Simulation summary

1. non-crystalline Si42.86N57.14 (at.%), H-for-N substitution, mean across sites, Fermi energy at the valence band edge, with molecular H2 and molecular N2 as reference states: HSE06 (remark: this method failed its lab check in oxides; a learned potential made the glass; a lower structure may be missing) defect formation enthalpy in charge state +2 0.59 eV, defect formation enthalpy in charge state +1 2.55 eV, defect formation enthalpy in charge state 0 3.45 eV
2. amorphous Zr44Ge37Hf19 oxide: r²SCAN+rVV10 (remark: a learned potential made the glass; this method failed its lab check; its conductivities tend to be low) harmonic (Allen-Feldman) thermal conductivity at 100 K 0.412 W m-1 K-1, harmonic (Allen-Feldman) thermal conductivity at 150 K 0.567 W m-1 K-1, harmonic (Allen-Feldman) thermal conductivity at 200 K 0.677 W m-1 K-1, harmonic (Allen-Feldman) thermal conductivity at 250 K 0.756 W m-1 K-1, harmonic (Allen-Feldman) thermal conductivity at 400 K 0.886 W m-1 K-1, harmonic (Allen-Feldman) thermal conductivity at 500 K 0.928 W m-1 K-1